First-principles data

Formula	Space group	Case	Method	Remark	Result
SiO2(0001) (α-quartz, 9.7 geminal silanols/nm²)	-	O atom (in a molecule with no bond to the surface; bonded to H and C; accepting an H bond from O, donating an H bond to O) of intact adsorbed iPrOH, areal coverage of 0.70 per square nanometer	HSE06 ΔSCF on r2SCAN+rVV10 geometries	its lab check passed, but had no case like this	O 1s BE (vs. E_vac of the adsorbate-free surface, one-point calibration to experiment) 538.21 eV; O 1s relative binding energy (substrate line set to zero) 0.23 eV
Ru(0001) with a (2×2) O adlayer at quarter-monolayer coverage in hcp hollows	-	band of the C-H stretch of CH3 bonded to N (the 3rd highest in wavenumber of 4 such; one mode per cell) at the reacting site after the step Hf(NMe2)4 → Hf(NMe2)3* + NMe2*, 1.0 nm² supercell	rev-vdW-DF2	not checked against measurements; the product may have lower forms	infrared band strength per cell for out-of-plane polarisation 3.8 km/mol
reaction Ti(N(CH3)2)4* → Ti(N(CH3)2)3* + N(CH3)2* on Si-terminated C54-TiSi2(111) precovered with 8.8 Si per nm²	-	1.82 nm² surface supercell	r2SCAN+rVV10//rev-vdW-DF2	the same calculation in rev-vdW-DF2 missed its lab check on clean surfaces' barriers; the barrier may be far too high, as the path may not begin at the reactant's lowest pose; the search may have missed a lower arrangement of the layer; the clean surface was searched harder than the layer; it binds differently on the clean surface; the clean surface's cell may differ in width	TS energy shift, covered minus clean surface, gas-referenced 0.47 eV
gaseous SiCl2(NEt2)	-	name: dichloro(diethylamido)silicon	CCSD(T)//ωB97X-D3(BJ)	not checked against measurements	vertical ionization energy 7.52 eV; adiabatic IE 6.47 eV; VEA 1.16 eV; adiabatic electron affinity 2.30 eV; vertical detachment energy of the anion 3.30 eV
HF attack on a Zr(OH)3-OZr(OH)3 cluster representing ZrO2 with Zr–O bond rupture in aqueous medium	-	explicit solvation by 4 further H2O, 1 mol dm⁻³ etchant, mechanism in which the metal first coordinates the new ligand	r2SCAN-D4/SMD//B3LYP-D4	this method missed its lab check; the metal has fewer neighbors than in many solids, so may react far more easily than its film; the metal may hold too few waters; ωB97M-V's barriers on metals are below measured ones; forms with a further bridge, which can be much lower, were left out	Δ‡G at 25 °C (greatest increase from the reactants or any preceding local minimum) 46.6 kJ/mol; log10(k_Eyring/s⁻¹) per bond at 25 °C with 1 mol/L etchant 4.6
amorphous ternary oxide containing gallium and zinc in a mole ratio of 1 to 2	-	O atom (bonded to 1 Ga and 3 Zn; 3.56 Å from the defect) at an O vacancy with one H 4.0 Å away (charge -1; as H on metal; the missing O was bonded to 1 Ga and 2 Zn; the metals nearest to the vacant site are Zn at 1.4 Å, Zn at 1.7 Å, Ga at 2.1 Å, Ga at 3.1 Å and Zn at 3.2 Å)	LAK on r2SCAN geometries	such values missed their lab check; a learned potential made the glass; metals trap two of the electrons, and in HSE06 such forms are almost never as stable as charge +1	C_Q(¹⁷O) 2.80 MHz
gaseous BF2CH3	-	-	ωB97X-D3(BJ)	-	electric dipole moment 1.74 D
rutile stannic oxide	-	vacancy-assisted diffusion of substitutional Ta on Sn sites, path: the lowest for long-range travel along one line, charge -3	HSE06	not checked against measurements	lowest principal value of the elastic dipole difference, saddle point minus orientation-averaged ground state (positive = expansive) -9.6 eV; intermediate principal component of the activation elastic dipole, saddle point minus orientation-averaged ground state (positive if it expands the crystal) -2.4 eV; largest principal value of the saddle-point elastic dipole tensor relative to the orientationally averaged ground-state dipole tensor (positive for lattice expansion) 20.0 eV
polar Pca2₁ HfO2 with cation-site fractions of 3.12% Ba and 6.25% Nb	-	zero stress, one Hf29Nb2BaO64 SQS supercell, best unconstrained minimum-energy path found for switching 32 f.u.	HSE06 on r2SCAN+rVV10 geometries	not checked against measurements; the saddle is unconfirmed	energy barrier for polarization reversal 43.0 meV per formula unit
TaC	Fm-3m	Sb migration by the vacancy mechanism, on C's site, paired with a vacancy of C	RPBE on r2SCAN geometries	not checked against measurements; may not be converged with the cell's size	solute–vacancy binding energy (positive = attractive) 0.38 eV
Zn-Ge co-doped h-BN-like AlN (4.17% Zn, 4.17% Ge of cation sites), constrained to be planar	-	fully relaxed Al44Zn2Ge2N48 supercell, one special quasi-random structure	r2SCAN+rVV10	-	mean net Bader charge of Al 2.53 e; mean net Bader charge of Zn 1.16 e; mean net Bader charge of Ge 2.16 e; mean net Bader charge of N -2.46 e
β-trisilicon tetranitride	-	Mg-B pair (Mg_{Si}–B_{Si}), ground-state structure at each charge state q	DD-r2SCAN	the supercell may bias an open shell's anisotropy; not checked against measurements	lowest principal value of the elastic dipole tensor for q = -2, EF = E_VBM (positive = expansive) 1.0 eV; elastic dipole P_mid (intermediate eigenvalue, positive for outward expansion of the crystal), charge -2, EF = VBM 5.8 eV; largest principal value of the elastic dipole tensor in charge state -2 with the Fermi level at the VBM (positive for lattice expansion) 9.1 eV
diamond-cubic Ge	Fd-3m	C on Ge's site next to a vacancy of Ge, at the measured lattice, charge -1, spin 1/2, about Cs symmetry, nucleus: Ge with 4 Ge at 2.44 to 2.48 Å, 3.55 Å from the atom with the most spin	PBEsol on HSE06 geometries	sensitive to the k-mesh; the isotropic part lacks core polarization	isotropic hyperfine coupling A_iso of the ⁷³Ge nucleus -9.12 MHz; b(⁷³Ge) (hyperfine tensor with A∥ = a + 2b) -1.98 MHz
gallium and phosphorus co-doped tetragonal-phase Hf0.5Zr0.5O2 (P42/nmc), at 6.25% and 6.25% of cation sites, respectively	-	fully relaxed Hf14Zr14Ga2P2O64 supercell, one special quasi-random structure	r2SCAN+rVV10	not checked against measurements; the tetragonal cell is distorted, and is tetragonal only on average	tr(ε∞)/3 4.71
HfN	Fm-3m	interstitial Be	r2SCAN	not checked against measurements; it pushes an atom of N off its site	Be defect formation energy (reference: elemental bulk Be) 4.87 eV
non-crystalline In–Ga–Zn oxide with [In]:[Ga]:[Zn] = 3:1:2	-	Zn atom (bonded to 4 O; 3.48 Å from the defect) at an O vacancy with one H 3.6 Å away (charge -1; as H on metal; the missing O was bonded to 3 In and 1 Ga; the metals nearest to the vacant site are Zn at 1.5 Å, Ga at 1.6 Å, In at 2.5 Å, Zn at 2.8 Å and Zn at 3.5 Å)	LAK on r2SCAN geometries	such values missed their lab check; a learned potential made the glass; it may ionize in a larger cell; metals trap two of the electrons, and in HSE06 such forms are almost never as stable as charge +1	C_Q(⁶⁷Zn) 17.3 MHz